Calculated properties

formula  symmetry  case  method  ω_p,intra [eV]
Cu3La4Sb8  No. 121  -  r2SCAN, from the optical spectrum  4.50
Co2Ga3Tm  No. 63  -  r2SCAN, from the optical spectrum  2.91
Bi3N2Sr9  No. 164  -  r2SCAN+rVV10, from the optical spectrum  2.09
CaCu9Mg2  No. 194  -  r2SCAN, from the optical spectrum  5.24
Cu3PtSr4  No. 25  wavelength: 633, thickness: 10  PBEsol, from the optical spectrum  3.50
Ge7Y3  No. 65  -  r2SCAN, from the optical spectrum  4.27
NbGe2  P6222  -  r2SCAN, from the optical spectrum  3.41
C3Cr2Tb2  No. 12  -  r2SCAN, from the optical spectrum  2.12
YSi2 (yttrium disilicide)  No. 191  -  r2SCAN, from the optical spectrum  7.05
WRu3  P-6m2  -  r2SCAN+rVV10, from the optical spectrum  7.04
C4MoNTi4  No. 166  -  r2SCAN+rVV10, from the optical spectrum  4.19
Ca2Al3Ge  R-3m  -  r2SCAN, from the optical spectrum  4.91
B2Co2La  No. 139  -  r2SCAN, from the optical spectrum  3.83
1T-PdSe2  P-3m1  -  r2SCAN, from the optical spectrum  4.80
CHf4O  No. 14  -  r2SCAN+rVV10, from the optical spectrum  2.95
In3NbTi4  No. 139  wavelength: 633, thickness: 10  r2SCAN, from the optical spectrum  1.98